Calculated properties

* Ti2I5Br (Amm2): rMS-RPBEl calculated minimum direct energy gap 0.480 eV
* Zr5Hf2C3N4 (No. 160), under 12 GPa pressure: GGA-PBEsol calculated band gap E_g 0.00 eV
* ScSb5Te9 (No. 156): rVV10 (remark: doubtful: the gap is so narrow that the bands may be inverted) electron effective mass 0.29 m_e
* Fe2TiSr3O9 (No. 123), uniaxially strained by +1.6% along [110], zero transverse strain: r²SCAN near-Fermi-level density of states (DOS, window half-width ≈ 0.4 eV) 0.112 states/eV per atom, spin polarization near the Fermi level 29.21 %, max. atomic spin moment m_s 3.426 Bohr magnetons, E_strain 2.666 meV per atom, uniaxial stress σ (positive in tension) 4.988 GPa
* Au2AlGaSSe3 (P1), on the lattice of Ag2AlGaSSe3: evGW0@r2SCAN calculated minimum direct energy gap 2.834 eV
* Nb2Co7 (C2/m): MACE-MPA-0 (machine-learned potential) isotropic shear modulus μ (Hill approximation) 83.32 GPa, isotropic Young's modulus in the Voigt–Reuss–Hill (VRH) scheme 223.6 GPa, Poisson's ratio ν_H in the Hill approximation 0.342, polycrystalline P-wave velocity 6.209 km s⁻¹, polycrystalline transverse sound velocity 3.042 km s⁻¹, θ_D from elastic constants 441.1 K
* Mo3WTa (No. 8), -2.4% biaxial strain parallel to (001): MACE-MPA-0 (machine-learned potential) volume per atom 15.9 Å³ per atom
* WMo2V8Hf (No. 156), under 10 GPa pressure: SCAN near-Fermi-level density of states (DOS, window half-width ≈ 0.4 eV) 0.715 states/eV per atom
* Hf2CN4 (P-3m1): r²SCAN orientationally averaged effective hole mass (harmonic average) 1.382 m_e
* Al3B5N6As2 (No. 25): r2SCAN+D3(BJ) near-Fermi-level density of states (DOS, window half-width ≈ 0.4 eV) 0.204 states/eV per atom
* MoZnN2 (No. 186): r²SCAN cell parameter a 2.919 angstrom, lattice parameter c 11.43 angstrom, crystal density 7.452 g/cm³, mean NN distance 1.990 angstrom
* InMgAgTe3 (No. 8): MACE-MPA-0 (machine-learned potential) (remark: without LO-TO splitting) top zone-centre optical mode 231 cm⁻¹